Calculated properties

O_i at the a-SiO2/a-InGaZnO4 interface (model no. 2) (in InGaZnO4 (amorphous), d = 4.0 Å from interface 2, bonded neighbours 2 In + 1 Zn and 2 In + 1 Zn in charge states +2 and -2, respectively) was studied in HISS (remark: one site in one model; the defect moves or rebonds away from this site; the same calculation in HSE06 missed its lab check), where its transition level above valence band of amorphous InGaZnO4 (+1/0) equals 1.67 eV.

Within HISS, an O vacancy with added N near the interface of amorphous Al2O3 on amorphous InGaZnO4 (0.2 Å into the amorphous InGaZnO4 from interface 1) (remark: one site in one model; the glass itself may hold the carrier; the defect moves or rebonds away from this site; includes a wider rearrangement of the stack; its depth differs with its charge; the same calculation in HSE06 missed its lab check) is found to have a transition level above valence band of amorphous InGaZnO4 (+5/0) of 2.75 eV and a transition level above valence band of amorphous InGaZnO4 (+4/-1) of 2.90 eV.

interstitial O near the interface of amorphous HfO2 on amorphous InGaZnO4 (1.1 Å into the amorphous HfO2 from interface 2, bonded to 1 Hf + 1 O + 1 Zn at charge +2, bonded to 3 Hf at charge -2) was studied in r²SCAN (remark: one site in one model; a metastable level in HSE06; the glass itself may hold the carrier; the same calculation in HSE06 missed its lab check), where its transition level above valence band of amorphous InGaZnO4 (-1/-2) equals 1.06 eV.